First-principles data

RhVTe2 (space group P21/m) by r2SCAN+rVV10 => ρ 8.12 g/cm3, formation energy ΔE_cp relative to the most competing phases 150 meV per atom, atomisation energy per atom 4.33 eV atom⁻¹, N(E_F) 0.66 per eV per atom
CuInO3 (space group Pnma) by HSE06 => theoretical minimum direct band gap 2.26 eV, ρ 7.34 g/cm3, formation energy ΔE_cp relative to the most competing phases 200 meV per atom